Calculated properties

compound  space group  system  functional  remark  work function [eV]
Al2ZnSc2 (100)  P4/mbm  9.8 Å thick film  GGA-PBEsol  -  3.53
Sc4SiPS2 (100)  I-4m2  13.1 Å thick film  r²SCAN  -  3.58
MnPd10  C2/m  (100) surface, 13.4 Å film  GGA-PBEsol  -  4.92
CrW2 (001)  I4/mmm  13.7 Å thick film  HSEsol  -  4.32
CuGe2As3 (010)  Imm2  17.7 Å thick film  r²SCAN  -  4.68
AuIn8  I4/mmm  (100) surface, 9.8 Å film  HISS  doubtful  3.94
AlCu2 (11-20)  P-3m1  8.2 Å thick film  MS-B86bl  -  4.58
Al5Se8  -  (001) thin film, thickness ≈ 10 Å, S substituted for the outermost Se  LDA  -  5.76